Q: What does BSE on r2SCAN give for K₃(NO₂)₂I in C2/m (element: O)?
A: The O K-edge linear dichroism is 8.912 Mb.

Q: What does BSE on r2SCAN give for RbSnIO₆ in P312?
A: The O K-edge linear dichroism is 0.724 Mb and the BSE core-exciton binding energy of the first O K-edge peak is 2.3 eV.

Task: estimate the BSE on r2SCAN result for (HF)₂(CO₂) in Cm.
Answer: O K-edge linear dichroism 9.455 Mb and BSE core-exciton binding energy of the first O K-edge peak 6.3 eV